DFT results

Formula, Symmetry, Case, Method, Result
monoclinic ordered NbW0.5Mo0.5S4, Cm, "2D slab, 2 layers", PBE+D3(BJ), mean distance to the nearest neighbour 2.418 Å; height between the outermost atoms 9.056 Å; mean spacing of the layers 5.901 Å
monoclinic ordered Sn0.5Ge0.5Te, Cm, "(010)-oriented surface, 6.4 Å film", DFT (PBEsol), mean distance to the nearest neighbour 2.753 Å; distance between the film's outermost nuclei 4.275 Å; shortest distance between two atoms 2.566 Å
rhombohedral K4ZnCSe, R3m, "(11-20)-oriented surface, 13.8 Å film", DFT (PBE), mean distance to the nearest neighbour 2.619 Å; distance between the film's outermost nuclei 11.44 Å; shortest distance between two atoms 1.849 Å
monoclinic FeCoP2S6, C2, "2D slab, 2 layers", rev-vdW-DF2, mean distance to the nearest neighbour 2.111 Å; height between the outermost atoms 9.523 Å; mean spacing of the layers 6.276 Å
CrSn2, P6222, "(0001) surface, 9.9 Å film", DFT (PBEsol), mean distance to the nearest neighbour 2.782 Å; distance between the film's outermost nuclei 7.665 Å; shortest distance between two atoms 2.723 Å
Pt3TeS2Se3, -, 2D slab, DFT (PBEsol), mean distance to the nearest neighbour 2.456 Å; height between the outermost atoms 2.795 Å; lattice constant a 6.375 Å; mean distance from S to its 3 nearest neighbours 2.396 Å; mean distance from Te to its 3 nearest neighbours 2.637 Å
hexagonal MoRu, P-6m2, "(11-20)-oriented surface, 9.6 Å film", DFT (PBEsol), mean distance to the nearest neighbour 2.583 Å; distance between the film's outermost nuclei 7.965 Å; shortest distance between two atoms 2.539 Å
orthorhombic Nb2SC, Imm2, "(010)-oriented surface, 6.4 Å film", DFT (PBE), mean distance to the nearest neighbour 2.190 Å; distance between the film's outermost nuclei 7.857 Å; shortest distance between two atoms 2.052 Å